Calculated properties

The band of the Hf-Cl stretch of Cl bonded to Hf (mixed with the motion of the slab's own bonds; the lower in wavenumber of 2 such; one mode per cell) at the reacting site after the step N-H* + HfCl4 → N-HfCl3* + HCl on NH₂/H-terminated Si(100)-(2×1) (one of each per dimer, all NH₂ on the same side of the dimer row) (supercell cross-section 1.2 nm²) was studied in rev-vdW-DF2 (remark: not checked against measurements; the product may have lower forms; less sure, as it couples to atoms that were held), where its IR intensity per cell with the field normal to the surface equals 0.2 km/mol. The band of the bend of OH bonded to Si (mixed with the Si-O stretch of OH bonded to Si; the lower in wavenumber of 2 such; one mode per cell) at the reacting site after the step Hf-O-H* + SiCl4 → Hf-O-SiCl3* + HCl (earlier: HfCl4 binds at O-H and loses Cl as HCl, then H2O replaces the grafted group's Cl with OH, releasing HCl (three times)) on (101) surface of α-cristobalite SiO₂ with 4.9 Q³ silanols/nm² (supercell cross-section 1.6 nm²) was studied in rev-vdW-DF2 (remark: not checked against measurements; the product may have lower forms), where its IR intensity per cell with the field normal to the surface equals 38 km/mol.